Simulation summary

Q: What does harmonic transition-state theory on optB88-vdW//rev-vdW-DF2 give for the loss of one H atom from adsorbed CH3CHCHC to the Ir(211) surface, leaving CH2CHCHC* and H* (remark: the same calculation in rev-vdW-DF2 missed its lab check on barriers)?
A: The decadic logarithm of the forward rate coefficient in s⁻¹ at 200 °C is 7.0, the decadic logarithm of the forward rate coefficient in s⁻¹ at 300 °C is 7.9, the decadic logarithm of the forward rate coefficient in s⁻¹ at 400 °C is 8.6 and the log10 kb (s⁻¹ per site, unit coverages) at 300 °C is 2.7.

Task: estimate the B2GP-PLYP-D3(BJ)//ωB97X-D3(BJ) result for gaseous RuBr (name: ruthenium monobromide) (remark: not checked against measurements; includes a large, rough spin-orbit shift).
Answer: IP_vert 8.20 eV, IE_ad 8.09 eV and adiabatic electron affinity Eea 1.41 eV

Task: estimate the ωB97X-D3(BJ) result for gaseous MnS2⁻ (quintet, anion of: manganese disulfide).
Answer: minimum center–ligand bond length r(Mn–S) 2.122 angstrom, max. central atom-ligand distance d(Mn-S) 2.204 angstrom and θ(S–Mn–S) 180 degrees

Task: estimate the PBE0-D3(BJ) on r2SCAN+rVV10 geometries result for the reaction Si-CH3 + H2 → Si-H + CH4 of one molecule with one Si-CH3 bond in Si27C18O45H54 model of organosilicate glass (SiCOH) with a methyl-to-silicon ratio of 2:3 (at one 1.84 Å bond picked for a low product, with the attacked Si bonded to 3 O and 1 C, and the leaving C to 3 H and 1 Si at angles of 107°, 112° and 113° to the bond) (remark: not checked against measurements; the glass is a bond-switching model).
Answer: energy of the molecular precursor state relative to the gas-phase molecule plus the empty glass -0.02 eV